Calculated properties

ωB97X-D3(BJ) run on gaseous RuCpH(CO)⁺, doublet, cation of: carbonyl(cyclopentadienyl)hydridoruthenium finished: Hirshfeld spin population on the terminal H atom bonded to the central Ru = 0.04, Hirshfeld spin population of the CO ligand = 0.04
DD-r2SCAN run on InGaZnO4 in P2/m, interstitial Ga, with its cations ordered, net spin 1 μB at charge +2 and 0 μB at charge +1, in a metastable form at charge +2 (remark: one charge is never the lowest (negative U); the same atoms are lower as another defect; such values missed their lab check) finished: emission linewidth at 0 K for hole capture by the +1 charge state = 0.54 eV
DFT (r2SCAN) run on ZnO (space group P63mc) doped with 1.2×10²¹ cm⁻³ Y (2.78% of the Zn sublattice), neutral dopants in a periodic supercell, undoped r2SCAN lattice parameters, without SOC (remark: not checked against measurements) finished: rigid-band EF − E_CBM of the pure host at equal electron concentration = 1.216 eV, electronic density of states at EF from the undoped band structure, rigidly filled with the same number of conduction electrons = 2e+21 per eV per cm³
DFT (r2SCAN) run on elemental silicon, defect pair of substitutional As and a C interstitial, total magnetic moment 1 μB for q = 0 and 0 μB for q = -1 (remark: it has rearranged away from the named sites; such barriers missed their lab check, and real ones can be far lower) finished: classical electron trapping barrier from configuration-coordinate potential energy curves, defect charge 0 before capture = 0.05 eV, Marcus barrier height for electron trapping at the defect with charge 0 = 0.05 eV, Marcus-theory energy barrier to hole capture, initial charge -1 = 0.81 eV
r2SCAN+rVV10//rev-vdW-DF2 run on the reaction CH3C(CH2)CH2* → tmm* + H* on Ru(10-11), tmm: trimethylenemethane (remark: not checked against measurements) finished: ΔE of reaction with adsorbates at infinite separation = -0.44 eV
transition-state theory on HSE06-D3(BJ)//r2SCAN+rVV10 run on native copper oxide modeled as Cu₂O(100) with 5.6 bridging OH nm⁻², reaction [C4H9O3P]H* + HfCl4 → [C4H9O3P]HfCl3* + HCl at a full inhibitor layer of butylphosphonic acid (bound by BuPO3H2 + OH* → PC4H10O3* + H2O; 5.6 per nm²), less one molecule per cell,, 1.43 nm² supercell, gas pressure 10 Pa (remark: not checked against measurements; a chelated product may be lower; from a constrained structure, not a true saddle; the reference layer relaxed to a lower form; with estimated vibrations) finished: lg(r_net / s⁻¹) per site, competing pathways excluded, T = 150 °C = -12.4, lg(r_net / s⁻¹) per site, competing pathways excluded, T = 250 °C = -10.1, lg(r_net / s⁻¹) per site, competing pathways excluded, T = 350 °C = -8.4
ωB97M-V/C-PCM//B3LYP-D4 run on HF-mediated Si–C bond scission in the SiCN model cluster Si(NH₂)₃-CH₂SiH₃ in water, explicit solvation by 3 further H2O, 1 mol dm⁻³ etchant, by an associative mechanism (remark: this method missed its lab check) finished: free energy of the pre-reaction complex with respect to the isolated reactants at 25 °C = 5.8 kJ mol⁻¹, Gibbs energy of activation Δ‡G for TS1 measured from the isolated reactants (formation of the Si-F bond, 25 °C) = 30.4 kJ mol⁻¹, ΔG(INT1, adduct) at 25 °C relative to separated reactants = -32.4 kJ mol⁻¹, ΔG(separated reactants → TS2) for Si–O bond formation with transfer of H at 25 °C = 52.1 kJ mol⁻¹, ΔG(separated reactants → adduct Int2) at 25 °C = -32.7 kJ mol⁻¹, Gibbs energy of the third transition state relative to the separated reactants (Si-C breaks and H transfer, 25 °C) = 79.7 kJ/mol
r2SCAN on r2SCAN+rVV10 geometries run on freestanding (010)-oriented ZrO₂ thin film 7 cation layers thick, cut from the ferroelectric orthorhombic Pca2_1 phase, polar axis ∥ c, adsorbate-free (remark: not checked against measurements) finished: surface energy σ (mean of both faces) = 1.88 J m⁻², relative energy ΔE referenced to monoclinic P21/c bulk = 499.9 meV per cation, bulk energy difference ΔE, parent phase minus monoclinic (P21/c) phase = 50.0 meV per cation, magnitude of the vacuum potential step across the slab = 0.14 eV